[DFT-PBE] B2 FeAl (110), 4.0 Å thick: work function = 4.19 eV
[DFT-PBE] ordered W0.5Mo0.5Si2 (010) (space group P21/m), 4.5 Å thick: work function = 4.30 eV
[DFT-PBE] MgAg2Al (110) (space group Fm-3m), 4.6 Å thick: work function = 4.08 eV
[DFT-PBEsol] PtPdGeSi (space group P21/m), (001) surface, 12.2 Å film: work function = 4.58 eV
[DFT-PBEsol] Ru5Rh (100) (space group C2/m), 13.1 Å thick: work function = 5.27 eV
[DFT (LDA)] β-La (001), 10.3 Å thick: work function = 2.95 eV [expt.: La (α, hexagonal, P63/mmc): work function 3.5 eV]
[DFT (LDA)] ZrSnS4 (space group P2/m), 2D form, thickness of 2 layers: work function = 6.70 eV
[DFT-PBE] CrPAs (space group C2/m), (100) surface, 10.9 Å film (remark: doubtful): work function = 4.49 eV
[DFT-PBEsol] TaNbW2Mo2 (space group Amm2), (010) surface, 4.5 Å film: work function = 4.63 eV
[DFT (LDA)] Sr2CuO2Br2 (space group I4/mmm), (100) surface, 6.0 Å film: work function = 4.45 eV
[DFT (r2SCAN)] ThCu2Ge2 (100) (space group I4/mmm), 8.3 Å thick: work function = 4.09 eV
[PBE+D3(BJ)] TlGaTeS (space group R3m), sheet, 2 layers: work function = 4.56 eV
[AM05] Zr2CN (110) (space group P4/mmm), 11.6 Å thick: work function = 2.70 eV
[DFT-PBEsol] Cr2Te3 (space group R-3), (11-20) surface, 10.2 Å film: work function = 4.94 eV
[DFT-PBEsol] TiIrO4 (100) (space group Cmmm), 6.4 Å thick: work function = 5.70 eV
[DFT-PBE] Sn4SSe7, neutral Se vacancy (site 7 of 7) in a sheet, 36-atom cell (remark: doubtful): work function = 5.06 eV